[r2SCAN shifted to the HSE06 gap] SrDy2S4 (Pnma, No. 62) (remark: 4f levels left out): computed absorption onset relative to the band gap = 0.75 eV, direct-transition absorption onset at α = 10 × 10⁴ cm⁻¹ = 4.02 eV, α_dir(589 nm) = 0.00 per μm, η_max of an ideal 0.5 μm thick solar cell (direct transitions only) = 2.0 %
[r2SCAN] Fe2Pd2Pt5 (C2/m, No. 12): iron site moment = 3.47 Bohr magnetons, palladium site moment = 0.33 Bohr magnetons
[r2SCAN] SrCaCuS3 (Cmcm, No. 63): 4d-projected local density of states at the Fermi level per eV per strontium atom = 0.055, 3d-projected local density of states at the Fermi level per eV per calcium atom = 0.063, 3d-projected local density of states at the Fermi level per eV per copper atom = 0.69, 3p-projected local density of states at the Fermi level per eV per sulfur atom = 0.48
[r2SCAN] yttrium oxyfluoride (YOF) (Fddd, No. 70): pressure coefficient of the band gap dE_g/dP = 24.7 meV/GPa, computed volumetric deformation potential of the energy gap = -3.29 eV, computed hydrostatic deformation potential of the lowest direct gap (dE/d ln V) = -3.54 eV, modulus of hydrostatic compression = 133 GPa
[r2SCAN+rVV10] SrCaNiSi (R3m, No. 160): interband ε_2 at 0.5 eV = 66, interband ε_2 at 0.75 eV = 29, interband ε_2 at 1 eV = 23, interband ε_2 at 1.25 eV = 10, interband ε_2 at 1.5 eV = 12, interband ε_2 at 2 eV = 6.9
[r2SCAN] Ti3NbSn2 (P-3m1, No. 164): ρλ along the worst axis = 36.6 ×10⁻¹⁶ Ω m²
[r2SCAN shifted to the HSE06 gap] TlMnIO6 (P312, No. 149): refractive index for 589 nm light polarised normal to the c axis = 2.25, c-axis refractive index at 589 nm = 2.15
[r2SCAN] PdPtAu (C2/m): unscreened free-carrier plasma energy ħω_p = 4.88 eV, minimum unscreened plasma energy over polarizations = 3.89 eV, negative of the ratio of the real to the imaginary part of the permittivity at 633 nm = 0.85, α_s (opaque sample) = 27 %, luminous transmittance of a 10 nm thick film = 24 %, width of the energy range where the principal components of Re ε differ in sign = 0.00 eV